Computed values

HSE predicts that the $\mathrm{Ge_{Si}}$-$\mathrm{Ge_{Si}}$ complex in α-quartz SiO$_2$ in P3$_2$21, #154 (charge -1, spin 1/2, about C1 symmetry, nucleus: Ge with 4 O at 1.72 to 1.75 Å, part of the defect, 2.87 Å from the atom with the most spin) (remark: this charge is never the stable one; the isotropic part lacks core polarization) has an isotropic ⁷³Ge hyperfine constant of 2.24 MHz and a ⁷³Ge dipolar hyperfine constant T (A∥ = a$_{iso}$ + 2T) of 0.36 MHz. r2SCAN on r2SCAN+rVV10 geometries gives reacted CoCp(CO)2 (inserted into a surface Si-Si bond) on Si(100)-(2×1):F with F–Si–Si–F dimers (surface coverage 0.85 nm⁻²) (remark: other products may be lower) a ΔVL on adsorption with respect to the adsorbate-free substrate of -1.08 eV.